Computed values

Within a fit to the RPA's screening (on r2SCAN's bands), Cs4WS5 (P2_1/m) is found to have an inverse range of the screening of 1.13 Å⁻¹. Within a fit to the RPA's screening (on r2SCAN's bands), strontium yttrium oxide (SrY2O4) (P-6) is found to have an inverse range of the screening of 1.41 Å⁻¹. Within a fit to the RPA's screening (on r2SCAN's bands), AlPO4 (Cc) is found to have an inverse range of the screening of 1.32 Å⁻¹. orthorhombic NbO(PO4) (Pnma) was studied in a fit to the RPA's screening (on r2SCAN's bands), where its inverse range of the screening equals 1.24 Å⁻¹. Within a fit to the RPA's screening (on r2SCAN's bands), LiLuO2 (I41/amd) is found to have an inverse range of the screening of 1.40 Å⁻¹. silver selenite (Ag2SeO3) (P2_1/c) was studied in a fit to the RPA's screening (on r2SCAN's bands), where its inverse range of the screening equals 1.41 Å⁻¹. KClO3 (P-4m2) was studied in a fit to the RPA's screening (on r2SCAN's bands), where its inverse range of the screening equals 1.37 Å⁻¹. Within a fit to the RPA's screening (on r2SCAN's bands), cristobalite-type boron phosphate (I-4) is found to have an inverse range of the screening of 1.47 Å⁻¹. defect pyrochlore sodium antimonate was studied in a fit to the RPA's screening (on r2SCAN's bands), where its inverse range of the screening equals 1.32 Å⁻¹. Within a fit to the RPA's screening (on r2SCAN's bands), MgGeO3 (R-3c) is found to have an inverse range of the screening of 1.42 Å⁻¹. Within a fit to the RPA's screening (on r2SCAN's bands), pyrite-type germanium dioxide is found to have an inverse range of the screening of 1.55 Å⁻¹. ZnGa2GeP4 (I-4) was studied in a fit to the RPA's screening (on r2SCAN's bands), where its inverse range of the screening equals 1.25 Å⁻¹. TlAgHgTe2 (Pnma) was studied in a fit to the RPA's screening (on r2SCAN's bands), where its inverse range of the screening equals 1.18 Å⁻¹. K2O (Fd-3m) was studied in a fit to the RPA's screening (on r2SCAN's bands), where its inverse range of the screening equals 0.95 Å⁻¹. Within a fit to the RPA's screening (on r2SCAN's bands), niobium dioxyfluoride (NbO2F) (Imma) is found to have an inverse range of the screening of 1.23 Å⁻¹. Within a fit to the RPA's screening (on r2SCAN's bands), Ca2SiO4 (P4/mmm) is found to have an inverse range of the screening of 1.52 Å⁻¹. BaCl2 (P-62m) was studied in a fit to the RPA's screening (on r2SCAN's bands), where its inverse range of the screening equals 1.30 Å⁻¹. Within a fit to the RPA's screening (on r2SCAN's bands), AgPS4 (P-1) is found to have an inverse range of the screening of 1.17 Å⁻¹.